Computed values

r²SCAN+U run on CaFe₃C₄O₁₂ [R3, rhombohedral] (remark: without LO-TO splitting) finished: top zone-centre optical mode = 1489 cm-1
r²SCAN+rVV10 run on hexagonal Rb3Sb [P63/mmc] (remark: without LO-TO splitting) finished: top zone-centre optical mode = 98 cm-1
r²SCAN+U+rVV10 and HSE06 run on TiSbS₃ [Pnma, orthorhombic] finished: ε∞ = 9.10, ionic part of the relative permittivity = 14.4, refractive index n = 3.02, refractive index anisotropy (Δn) = 0.279, sub-bandgap reflectance = 0.252, αe = 18.9 Å³ per formula unit
r²SCAN and r²SCAN+rVV10 run on BiTe₂ [C2/m, monoclinic] finished: ε∞ = 21.2, ionic part of the relative permittivity = 35.8, refractive index n = 4.60, refractive index anisotropy (Δn) = 1.378, sub-bandgap reflectance = 0.414, αe = 21.9 Å³ per formula unit